{"formula": "an As dangling bond (backed by two Ga) near the interface of Al2O3 on As-terminated GaAs(001)", "case": "0.7 Å into the GaAs from interface 1, the upper As-terminated (001) face of GaAs against Al2O3, total charge 0, reaction: among the atoms of As• + HCl, a step that breaks Cl-H and forms As-H and Al-Cl", "xc": "DFT-r2SCAN", "remark": "one path at one site in one model; not checked against measurements", "energy of the initial state relative to the neutral dangling bond alone and HCl in the gas [eV]": 0.57}